Simulation summary

* low-cristobalite SiO<sub>2</sub>(101) (single-silanol coverage: 4.9 nm⁻²), band of the O-H stretch of weakly hydrogen-bonded OH bonded to Si (one mode per cell) at the reacting site before the step O-H* + RuCp2 → O-Ru(C5H5)* + CpH, lateral cell size 1.6 nm²: PBEsol mean length of the stretching bonds 0.985 Å
* HfZrO<sub>4</sub> (space group P2<sub>1</sub>, no. 4), Si interstitial, ordered alloy: r2SCAN (remark: the guest may have taken a host atom's site) Bader charge of the Si atom (defect charge -4) -1.03 e
* short-circuited TaN(111)/wz-Ga<sub>0.67</sub>Sc<sub>0.33</sub>N(0001)/TaN(111) heterostructure with each electrode terminated by its N plane, thickness = 8 cation planes, lower-concentration cation in ordered zigzag chains, misfit strain applied to the rock-salt TaN electrodes, abrupt interfaces and a single domain assumed: r²SCAN+rVV10 (remark: not checked against measurements; the electrode is strained by up to 6.5%; an electrode reconstructed) out-of-plane polarization in the film's middle as a share of the bulk's 100 %
* SiMe3Cl adsorbed on Si0.5Ge0.5(100)-(2×1), with one H on each dimer atom, adsorbed without dissociation, 0.82/nm²: r²SCAN+rVV10 (remark: one random arrangement of the alloy) shortest nonbonded distance from adsorbate Cl to surface Ge 3.87 Å, largest change in Si-Cl bond length on adsorption 0.011 Å
* diamond cubic Si, Na interstitial: HSE06 distance from the Na atom to its nearest neighbour, Si (charge +1) 2.48 Å
* low-density amorphous InGaZnO<sub>4</sub> (5.24 g/cm³), Zn atom (bonded to 4 O at 1.93 to 2.00 Å), defect-free, melt-quenched sample 2: LAK on r²SCAN geometries (remark: such values missed their lab check; a learned potential made the glass) quadrupole coupling C_Q of ⁶⁷Zn 26.1 MHz
* Ni<sub>5</sub>Al<sub>3</sub> (space group Cmmm, no. 65), Ni_Al-V_Al pair, in the setting with a < b: r2SCAN (remark: not checked against measurements; a lower form of the defect may exist) migration volume (along c) 1.4 Å³, Vineyard attempt frequency (along c) 47 THz, magnitude of the saddle's imaginary frequency (along c) 2.6 THz
* Si–N bond cleavage by aqueous OH⁻ in the silicon nitride cluster model Si(NH2)3-NHSi(OH)3, 3 added explicit waters, c(etchant) = 1 mol/L, associative path instead of the lowest path located: PBE0-D3(BJ)/SMD//B3LYP-D4 (remark: this method missed its lab check; ωB97M-V's Si-N barriers are far below those from measured etch rates) Gibbs energy barrier at 25 °C (largest rise from the reactants or any minimum reached first) 56.2 kJ/mol
* gas-phase reaction SiCl(CH3)3 + cyclo[OSiH2OSiH2] → Si(CH3)3(OSiH2OSiH2Cl), second reactant: a molecular model of a siloxane ring of two Si; surface modeled: silica: PBE0-D3(BJ)//ωB97X-D3(BJ) (remark: not checked against measurements) activation enthalpy at 298 K (from separated reactants, singlet path) 64.0 kJ/mol
* B at the Σ3 (111) symmetric tilt boundary about [1-10] in bcc Mo, interstitial solute, N/A = 5.82 nm⁻²: r2SCAN shortest B-Mo distance 2.16 Å, Bader charge of the B solute -0.87 e, expansion normal to the boundary, relative to the clean one 0.34 Å
* amorphous InGaZnO_x (In/Ga/Zn molar ratio 1/3/2), O atom (bonded to 1 In and 2 Ga at 1.83 to 2.25 Å), defect-free, melt-quenched sample 3: LAK on r²SCAN geometries (remark: such values missed their lab check; a learned potential made the glass) quadrupole coupling C_Q of ¹⁷O -3.92 MHz
* GeSi3 (space group P-4m2), Re on Si's site, an ordered alloy, on the 1c site with 4 Si neighbours at a mean 2.36 Å, in the growth that favours it most, with chemical potentials relative to the elements of -1.16 eV for Re and 0 eV for Si: r²SCAN with HSE06 band edges (remark: not checked against measurements) formation energy with Fermi level at valence band top (charge +1) 3.90 eV, formation energy with Fermi level at valence band top (charge 0) 3.85 eV, formation energy with Fermi level at valence band top (charge -1) 4.17 eV, formation energy with Fermi level in mid gap 3.70 eV